DFT results

TaRh2Ni (P4/mmm)
functional: PBEsol
cell volume per atom: 14 Å³ per atom

Cu5Ru (Cmmm)
functional: OFR2
DOS near E_F (about ±0.2 eV): 0.826 states/eV per atom